DFT results

| compound | space group | system | functional | remark | result |
|---|---|---|---|---|---|
| MgCuSnS4 | Imma | neutral V_S center (next to 1 Cu, 2 Mg and 1 Sn), 28 atoms per supercell, pure elements as reference | HSE06 | doubtful: it includes the strain energy of another functional's geometry | ΔEf -0.97 eV |
| ordered CdBe2Se2.5S0.5 | P1 | - | MS0 | doubtful: it includes the strain energy of another functional's geometry | formation enthalpy -0.81 eV per atom |
| KRhF6 | R-3 | (11-20) surface, 7.5 Å film | HSE06 | - | electron affinity (EA) 7.51 eV |
| D022 NbPd3 | - | - | r²SCAN | - | density of states N(E) averaged over approximately EF ± 0.4 eV 0.476 states/eV per atom |
| D03 Fe3Ga | Fm-3m | Os substituting for Fe (next to 8 Fe), 1 in 24 | PBEsol+DMFT | - | long-time d-shell moment in the paramagnet (maximum over sites) 2.350 μB; maximum equal-time d-shell moment 2.629 μB |
| UPdSb2 | P4/nmm | neutral V_Pd center, 32-atom simulation cell | rVV10 | doubtful: the cells may be in different spin or electronic states, so their differences needn't come from the stated change | density of states N(E) averaged over approximately EF ± 0.4 eV 1.322 states/eV per atom |
| 6H-barium ruthenate | - | Sr_Ba center (site 1 of 2), 1 out of 6 | mBEEF | - | density of states N(E) averaged over approximately EF ± 0.4 eV 0.635 states/eV per atom |
| TaSiTe | P4/nmm | Br_Te center, 1 out of 8 | N12 | doubtful: it includes the strain energy of another functional's geometry | substitutional energy 0.72 eV |